{"formula": "(Ba, Ta) co-doped anatase TiO2 (1 Ba_Ti + 2 Ta_Ti in 16 f.u.)", "case": "lowest-energy config. found, stress = 0, SG P1, ideal anatase axes, a ≤ b, single domain, const. strain, T = 0 K", "xc": "PBEsol", "remark": "the same calculation in r2SCAN+rVV10 missed its lab check; the cell is polar, so this may be a frozen ferroelectric's response", "orientationally averaged static dielectric constant": 37.8, "static relative permittivity along the a axis": 40.5, "static dielectric tensor component εbb": 50.0, "static k value in the c direction": 22.9}
{"formula": "Si3N4 film on the Si(001) substrate", "case": "Si atom (bonded to 4 N at 1.72 to 1.88 Å; 2.3 Å from the defect's centre; 3.6 Å into the amorphous Si3N4 from the interface) at interstitial H (charge +1; 1.5 Å into the amorphous Si3N4 from the interface) in a stack", "xc": "HSE06 ΔSCF", "remark": "atoms' shifts narrowly missed their lab check; one small model of the interface; the frozen core made Si's shifts 12% too large in test molecules", "EB(Si 2p, with defect) − EB(Si 2p, same atom without defect) [eV]": 1.08}